According to r²SCAN on PBEsol geometries, randomly placed Pd vacancies in PdAl [P213] (6.2 per 100 lattice sites, or 12% of the Pd sites) has a g(E_F), electronic density of states per atom at the Fermi level of 0.28 states/(eV atom).